Simulation summary

LaMg3N3 (Pc) was studied in r2SCAN+rVV10, where its net moment equals 0.00 μB per atom.

AuCo$_{3}$O$_{6}$ (P2$_{1}$/c, #14) was studied in r2SCAN+U, where its net moment equals 0.40 μB per atom.

Within r2SCAN+U, manganese tungstate (I4$_{1}$md, #109) is found to have a net moment of 0.00 μB per atom.

P$_{6}$Si$_{7}$Zn$_{3}$ (P$\bar{4}$2m, #111) was studied in LAK, where its net moment equals 0.00 μB per atom.

MoV$_{2}$ (I4/mmm, #139) was studied in DFT (r2SCAN), where its net moment equals 0.00 μB per atom.

Within DFT (r2SCAN), BaCs$_{3}$K$_{7}$Sb$_{4}$ (R3m, #160) is found to have a net moment of 0.00 μB per atom.

NaLiCdSnS4 (Pc) was studied in r2SCAN+rVV10, where its net moment equals 0.00 μB per atom.

Within DFT (r2SCAN), La$_{3}$SbSe$_{4}$Sr (Cm, #8) is found to have a net moment of 0.00 μB per atom.